DFT results

| compound | symmetry | case | method | remark | result | measured |
|---|---|---|---|---|---|---|
| SnZrHfSe$_6$ | P312, trigonal | - | optB88-vdW | - | computed band gap 0.00 eV | - |
| TiSi (010) surface | Cmmm, orthorhombic | 10.5 Å film | DFT (LDA) | - | work function 3.93 eV | - |
| NiCu5 | C2/m | (100) surface, 11.4 Å film | DFT (LDA) | - | density of states within about 0.2 eV of the Fermi level 0.441 states/eV per atom | - |
| SnTiS$_4$ (110) surface | Imma, orthorhombic | 7.5 Å film | DFT-PBEsol | - | electron affinity 5.51 eV | - |
| VMo3N4 | P-3m1 | Mn substituting for V, 1 in 4 | DFT-PBEsol | doubtful | substitution energy 1.72 eV | - |
| Ni$_9$Fe$_2$Mn (0001) surface | P$\bar{3}$m1, trigonal | 12.1 Å film | DFT-PBEsol | - | magnetic moment 1.21 μB per atom | - |
| RuCoNi2 | Cm | - | MACE-MPA-0 (machine-learned potential) | - | volume 11.9 Å³ per atom | - |
| Ru2Cl3Br3 | Pm | neutral Br-on-Cl antisite (site 5 of 6), 32-atom cell, from the pure elements | DFT-PBE | doubtful: it includes the strain energy of another functional's geometry | formation energy 0.28 eV | - |
| InSi2TaO8 | I-4m2 | - | DFT-PBE | - | lattice constant a 6.596 Å; lattice constant c 6.020 Å | - |
| ZrLi$_2$TeO$_6$ | R3, rhombohedral | nickel atom occupying a lithium lattice site (Ni$_{Li}$) (site 2 of 2), 1 in 8 | DFT (r2SCAN) | - | lattice constant a 5.181 Å; lattice constant c 14.03 Å; mean distance from the doped site to its 3 nearest neighbours 2.034 Å; change in volume per atom 1.506 % | - |
| B1 CsI (001) surface | - | 7.6 Å film | hybrid DFT (HSE06) | - | ionization energy 6.16 eV | CsI (Pm-3m): ionisation energy = 6.45 eV (photoelectric threshold) |
| hexagonal close-packed Y (10$\bar{1}$0) surface | - | 9.3 Å film | DFT-PBE | - | work function 3.34 eV | Y (hcp, P63/mmc): work function = 3.1 eV (polycrystal) |